Calculations on Co substituted for Si at the (101) twin boundary in TiSi₂ (C54 structure) (1.24 nm⁻² solute, setting a < b < c) with r²SCAN yield a shortest Co-Si distance of 2.35 Å, a shortest Co-Ti distance of 2.57 Å, a Bader charge of the Co solute of -0.39 e and an expansion normal to the boundary, relative to the clean one of -0.01 Å.